Computed values

Task: estimate the r²SCAN+D3(BJ) result for CH3Cl (space group P21/c) (at 4 GPa).
Answer: reciprocal of the direction-averaged inverse hole effective mass 1.901 m_e